At the scalar-relativistic r2SCAN level, a neutral P atom interacting with a neutral Tc atom in vacuum (lowest electronic state identified) shows a HOMO energy at 1.1 Å of -4.02 eV, a HOMO energy at 1.2 Å of -3.20 eV, a HOMO energy at 1.3 Å of -3.90 eV, a HOMO energy at 1.4 Å of -3.88 eV, a HOMO energy at 1.5 Å of -3.72 eV and a HOMO energy at 1.6 Å of -3.70 eV.

According to scalar-relativistic r2SCAN, an isolated pair of neutral V and Au atoms (lowest electronic state found) has a HOMO energy at 1.3 Å of -4.03 eV, a HOMO energy at 1.4 Å of -3.66 eV, a HOMO energy at 1.5 Å of -3.25 eV, a HOMO energy at 1.6 Å of -3.37 eV, a HOMO energy at 1.8 Å of -3.80 eV and a HOMO energy at 2 Å of -3.88 eV.

According to scalar-relativistic r2SCAN, an isolated pair of neutral B and V atoms (lowest electronic state found) has a HOMO energy at 0.8 Å of -1.78 eV, a HOMO energy at 0.9 Å of -3.35 eV, a HOMO energy at 1 Å of -3.96 eV, a HOMO energy at 1.1 Å of -3.82 eV, a HOMO energy at 1.2 Å of -3.78 eV and a HOMO energy at 1.3 Å of -3.75 eV.

According to scalar-relativistic r2SCAN, an isolated system of two neutral tellurium atoms (lowest electronic state identified) has a HOMO energy at 0.35 Å of -1.97 eV, a HOMO energy at 0.4 Å of -2.01 eV, a HOMO energy at 0.45 Å of -5.07 eV, a HOMO energy at 0.5 Å of -6.14 eV, a HOMO energy at 0.6 Å of -4.75 eV and a HOMO energy at 0.7 Å of -4.28 eV.

According to scalar-relativistic r2SCAN, a neutral C atom interacting with a neutral Mn atom in vacuum (lowest electronic state identified) has a HOMO energy at 0.35 Å of -2.89 eV, a HOMO energy at 0.4 Å of -2.88 eV, a HOMO energy at 0.45 Å of -2.88 eV, a HOMO energy at 0.5 Å of -2.91 eV, a HOMO energy at 0.6 Å of -3.02 eV and a HOMO energy at 0.7 Å of -3.28 eV.

At the scalar-relativistic r2SCAN level, an isolated pair of neutral N and Os atoms (lowest electronic state found) shows a HOMO energy at 0.2 Å of -4.25 eV, a HOMO energy at 0.25 Å of -4.24 eV, a HOMO energy at 0.3 Å of -3.97 eV, a HOMO energy at 0.35 Å of -3.59 eV, a HOMO energy at 0.4 Å of -3.38 eV and a HOMO energy at 0.45 Å of -3.26 eV.

According to scalar-relativistic r2SCAN, a neutral Li atom interacting with a neutral Pt atom in vacuum (lowest electronic state identified) has a HOMO energy at 0.4 Å of -3.34 eV, a HOMO energy at 0.45 Å of -3.41 eV, a HOMO energy at 0.5 Å of -3.48 eV, a HOMO energy at 0.6 Å of -3.62 eV, a HOMO energy at 0.7 Å of -3.77 eV and a HOMO energy at 0.8 Å of -3.93 eV.

According to scalar-relativistic r2SCAN, a neutral N atom interacting with a neutral Ir atom in vacuum (lowest electronic state identified) has a HOMO energy at 0.5 Å of -4.19 eV, a HOMO energy at 0.6 Å of -3.42 eV, a HOMO energy at 0.7 Å of -3.58 eV, a HOMO energy at 0.8 Å of -4.15 eV, a HOMO energy at 0.9 Å of -4.55 eV and a HOMO energy at 1 Å of -4.94 eV.

According to scalar-relativistic r2SCAN, a neutral Na atom interacting with a neutral Lu atom in vacuum (lowest electronic state identified) has a HOMO energy at 1.2 Å of -2.41 eV, a HOMO energy at 1.3 Å of -2.27 eV, a HOMO energy at 1.4 Å of -2.49 eV, a HOMO energy at 1.5 Å of -2.66 eV, a HOMO energy at 1.6 Å of -2.75 eV and a HOMO energy at 1.8 Å of -2.87 eV.

According to scalar-relativistic r2SCAN, a neutral Ta atom interacting with a neutral Os atom in vacuum (lowest electronic state identified) has a HOMO energy at 1.6 Å of -3.78 eV, a HOMO energy at 1.8 Å of -4.01 eV and a HOMO energy at 2 Å of -4.28 eV.

According to scalar-relativistic r2SCAN, a neutral S atom interacting with a neutral Cr atom in vacuum (lowest electronic state identified) has a HOMO energy at 1.8 Å of -4.45 eV and a HOMO energy at 2 Å of -4.68 eV.

According to scalar-relativistic r2SCAN, an isolated pair of neutral N and Ru atoms (lowest electronic state found) has a HOMO energy at 0.45 Å of -3.17 eV, a HOMO energy at 0.5 Å of -3.14 eV, a HOMO energy at 0.6 Å of -3.05 eV, a HOMO energy at 0.7 Å of -3.19 eV, a HOMO energy at 0.8 Å of -3.32 eV and a HOMO energy at 0.9 Å of -3.51 eV.

At the scalar-relativistic r2SCAN level, a neutral Li atom interacting with a neutral Ba atom in vacuum (lowest electronic state identified) shows a HOMO energy at 0.1 Å of -2.08 eV, a HOMO energy at 0.125 Å of -2.00 eV, a HOMO energy at 0.15 Å of -2.47 eV, a HOMO energy at 0.2 Å of -2.57 eV, a HOMO energy at 0.25 Å of -2.57 eV and a HOMO energy at 0.3 Å of -2.63 eV.

At the scalar-relativistic r2SCAN level, a neutral Sr atom interacting with a neutral La atom in vacuum (lowest electronic state identified) shows a HOMO energy at 1.4 Å of -3.52 eV, a HOMO energy at 1.5 Å of -3.26 eV, a HOMO energy at 1.6 Å of -3.21 eV, a HOMO energy at 1.8 Å of -2.79 eV, a HOMO energy at 2 Å of -2.47 eV and a HOMO energy at 2.2 Å of -2.44 eV.

According to scalar-relativistic r2SCAN, a neutral B atom interacting with a neutral Sc atom in vacuum (lowest electronic state identified) has a HOMO energy at 1.4 Å of -3.81 eV, a HOMO energy at 1.5 Å of -3.41 eV, a HOMO energy at 1.6 Å of -3.12 eV and a HOMO energy at 1.8 Å of -3.99 eV.

At the scalar-relativistic r2SCAN level, a neutral S atom interacting with a neutral V atom in vacuum (lowest electronic state identified) shows a HOMO energy at 0.5 Å of -4.02 eV, a HOMO energy at 0.6 Å of -5.19 eV, a HOMO energy at 0.7 Å of -5.02 eV, a HOMO energy at 0.8 Å of -4.77 eV, a HOMO energy at 0.9 Å of -4.58 eV and a HOMO energy at 1 Å of -4.12 eV.

At the scalar-relativistic r2SCAN level, a neutral He atom interacting with a neutral Cu atom in vacuum (lowest electronic state identified) shows a HOMO energy at 0.25 Å of -3.34 eV, a HOMO energy at 0.3 Å of -3.36 eV, a HOMO energy at 0.35 Å of -3.39 eV, a HOMO energy at 0.4 Å of -3.43 eV, a HOMO energy at 0.45 Å of -3.47 eV and a HOMO energy at 0.5 Å of -3.52 eV.

At the scalar-relativistic r2SCAN level, a neutral B atom interacting with a neutral Xe atom in vacuum (lowest electronic state identified) shows a HOMO energy at 2.8 Å of -4.16 eV and a HOMO energy at 3 Å of -4.28 eV.

At the scalar-relativistic r2SCAN level, a neutral Br atom interacting with a neutral Pb atom in vacuum (lowest electronic state identified) shows a HOMO energy at 0.35 Å of -4.49 eV, a HOMO energy at 0.4 Å of -2.98 eV, a HOMO energy at 0.45 Å of -3.00 eV, a HOMO energy at 0.5 Å of -2.97 eV, a HOMO energy at 0.6 Å of -3.28 eV and a HOMO energy at 0.7 Å of -2.77 eV.

According to scalar-relativistic r2SCAN, a neutral Ne atom interacting with a neutral V atom in vacuum (lowest electronic state identified) has a HOMO energy at 0.125 Å of -5.00 eV, a HOMO energy at 0.15 Å of -4.88 eV, a HOMO energy at 0.2 Å of -3.01 eV, a HOMO energy at 0.25 Å of -2.67 eV, a HOMO energy at 0.3 Å of -2.81 eV and a HOMO energy at 0.35 Å of -3.08 eV.

According to scalar-relativistic r2SCAN, a neutral C atom interacting with a neutral Nb atom in vacuum (lowest electronic state identified) has a HOMO energy at 0.125 Å of -4.71 eV, a HOMO energy at 0.15 Å of -4.82 eV, a HOMO energy at 0.2 Å of -4.97 eV, a HOMO energy at 0.25 Å of -3.53 eV, a HOMO energy at 0.3 Å of -4.60 eV and a HOMO energy at 0.35 Å of -4.30 eV.

According to scalar-relativistic r2SCAN, a neutral N atom interacting with a neutral Na atom in vacuum (lowest electronic state identified) has a HOMO energy at 0.7 Å of -3.15 eV, a HOMO energy at 0.8 Å of -3.62 eV, a HOMO energy at 0.9 Å of -3.99 eV, a HOMO energy at 1 Å of -4.19 eV, a HOMO energy at 1.1 Å of -4.28 eV and a HOMO energy at 1.2 Å of -4.29 eV.

At the scalar-relativistic r2SCAN level, a neutral Ti atom interacting with a neutral Sr atom in vacuum (lowest electronic state identified) shows a HOMO energy at 0.25 Å of -2.41 eV, a HOMO energy at 0.3 Å of -3.90 eV, a HOMO energy at 0.35 Å of -3.51 eV, a HOMO energy at 0.4 Å of -3.32 eV, a HOMO energy at 0.45 Å of -3.37 eV and a HOMO energy at 0.5 Å of -3.53 eV.

At the scalar-relativistic r2SCAN level, a neutral Mn atom interacting with a neutral Hf atom in vacuum (lowest electronic state identified) shows a HOMO energy at 1.3 Å of -3.28 eV, a HOMO energy at 1.4 Å of -3.51 eV, a HOMO energy at 1.5 Å of -3.54 eV, a HOMO energy at 1.6 Å of -3.86 eV, a HOMO energy at 1.8 Å of -3.37 eV and a HOMO energy at 2 Å of -3.71 eV.